{"compound": "ATS-type GaPO4 with Si and a proton", "method": "r2SCAN-D4", "binding of NH3 [kJ/mol]": 120, "binding of H2O [kJ/mol]": 67.8, "binding of PH3 [kJ/mol]": 41.5}
{"compound": "ATO-type AlPO4 with Si and a proton", "method": "PBE-D4", "binding of NH3 [kJ/mol]": 125, "binding of H2O [kJ/mol]": 78.5, "binding of PH3 [kJ/mol]": 68.4, "largest sphere that passes [Å]": 4.5}